First-principles data

Formula  Symmetry  System  Method  Calculated widest gap near the Fermi level [eV]  Calculated gap between filled and empty levels [eV]  Net spin moment of the cell [μB]  measured
SrHfO₃  Cmcm  Ir atom occupying a Sr lattice site (Ir(Sr)) (4-fold site), 1 in 8  HSE06  2.763  2.763  3  undoped SrHfO3 (cubic perovskite, Pm-3m): band gap = 6.1 eV